compound & system & functional & a$_{iso}$(¹⁷O) [MHz] & electron–nuclear dipolar coupling constant T for ¹⁷O (A∥ = A$_{iso}$ + 2T) [MHz] & ¹⁷O quadrupolar coupling constant C$_Q$ [MHz] & asymmetry parameter η & site spin magnetisation (Voronoi-cell integration) [electrons] & local p-channel spin population (PAW-sphere projection) [electrons] \\
\hline
m-HfO$_2$ & Nb-for-Hf substitution neighboring a S-for-O substitution, charge 0, spin 1/2, on the O site with 3 Hf at a mean 2.08 Å, about C1 symmetry, nucleus: O with 1 Nb at 2.11 Å and 3 Hf at 2.15 to 2.24 Å, 2.11 Å from the atom with the most spin, the lower in isotropic coupling's size of 2 such & HSE & -0.46 & -3.00 & 0.99 & 0.42 & 0.021 & 0.003 \\